Calculated properties

| compound | symmetry | system | functional | remark | result |
|---|---|---|---|---|---|
| Au4NCl | I-4m2 | at 8 GPa | r2SCAN meta-GGA | - | a-axis lattice constant 6.945 Å; lattice parameter c 4.316 Å; volumetric mass density 13.36 g/cc; mean nearest-neighbour (NN) spacing 2.177 Å; d_min(Cl–first shell) 2.673 Å; distance from Cl to its farthest first-shell neighbor 2.673 Å |
| TaWS2Te2 | - | two-dimensional structure | PET-OMat-S (machine-learned potential) | without LO-TO splitting | highest optical phonon frequency at Γ 354 1/cm |
| WMoS3Se | P3m1 | +1.6% biaxial strain in the (0001) plane | PBE+D3(BJ) | - | energy difference ΔE with respect to the unstrained lattice 7.407 meV atom⁻¹; mean in-plane stress (negative in compression) 4.168 GPa |
| ordered Ta0.5Nb0.5As | Imm2 | +1% biaxial strain in the (001) plane | r2SCAN meta-GGA | - | a-axis lattice constant 3.476 Å; cell parameter along the b axis 3.490 Å; lattice parameter c 11.65 Å; volumetric mass density 9.952 g/cc; mean nearest-neighbour (NN) spacing 2.623 Å; d_min(Nb–first shell) 2.624 Å |
| SnZnPAs | I2_12_12_1 | - | PET-OMAD-S (machine-learned potential) | - | volume per atom 23.6 Å³/atom |
| AlGa2AsSb2 | P3m1 | - | PET-OMat-S (machine-learned potential) | - | ΔH_f -0.21 eV/atom |
| magnesium silicon arsenide (MgSiAs2) | R-3m | +3% biaxial strain in the (0001) plane, other dimensions held | MACE-MPA-0 (machine-learned potential) | - | energy difference ΔE with respect to the unstrained lattice 16.74 meV atom⁻¹; mean in-plane stress (negative in compression) 4.331 GPa |
| LaPb3 | Pm-3m | on the lattice of LaSn3 | GGA-PBE | doubtful | density of states within about 0.2 eV of the Fermi energy 0.600 states/eV per atom; mean Fermi speed 5.500 10⁵ m/s |
| NaInCl4 | P3m1 | on the lattice of NaInBr4 | HSEsol | - | calculated bandgap energy 0.00 eV |
| zinc metastannate (ZnSnO3) | R32 | +2% biaxial strain in the (0001) plane | PBEsol+D3 | - | volume per atom 11.6 Å³/atom |
| KAg2BN2 | I4/mmm | - | WC | doubtful | density of states within about 0.2 eV of the Fermi energy 0.083 states/eV per atom |
| V3Sb2Se3 | P-62m | - | GGA-PBEsol | - | volume per atom 19.5 Å³/atom |
| Ga4Ag | P-6m2 | - | GGA-PBEsol | - | volume per atom 17.3 Å³/atom |
| Zn6NiIr5B3 | Cmcm | - | GGA-PBE | - | net magnetic moment μ 0.00 μB per atom |
| AlSc6B2Sb | P4/mmm | - | PET-OMAD-S (machine-learned potential) | - | G_Hill 67.03 GPa; aggregate Young's modulus Y (VRH) 158.1 GPa; single-crystal elastic constant C11 193.0 GPa; single-crystal elastic constant C12 26.93 GPa; single-crystal elastic constant C13 26.51 GPa; single-crystal elastic constant C33 193.3 GPa |
| BaSrNb2O6 | P4/mmm | - | SCAN | - | density of states within about 0.2 eV of the Fermi energy 0.256 states/eV per atom |